Simulation summary

DD-r2SCANH gives Be4CsP3 (space group P4/mmm, tetragonal) (ε = +2% along [100], all other strain components zero) a calculated band gap of 1.65 eV.
LDA gives Cu2Se (space group Pn-3m, cubic) a calculated band gap of 1.42 eV. When Cu2Se (phase not stated) is measured, the band gap is 1.4 eV.
HLE17 predicts that cubic SnP has a calculated band gap of 0.00 eV.
TM predicts that TiSTe (space group P-3m1, trigonal) has a calculated band gap of 0.00 eV.